tetragonal SnSi4Ge5 (I-4, tetragonal) by PET-OMat-S (machine-learned potential) => lowest optical phonon at the zone centre (negative if imaginary) 92.50 cm⁻¹